Simulation summary

Compound, Case, Theory, Remark, Imaginary vibrational frequency of O in the fixed host (lowest of three modes) [cm⁻¹], Vibrational frequency of O in the fixed host (middle of three modes) [cm⁻¹], Vibrational frequency of O in the fixed host (highest of three modes) [cm⁻¹]
one oxygen atom introduced into the amorphous Ru₅₀Zr₅₀ structure, "in one cell, at the highest saddle of the easiest endless path, with nearby atoms Zr 2.04, Zr 2.04, Ru 2.06 Å away", r2SCAN, a learned potential made the glass, 214, 464, 571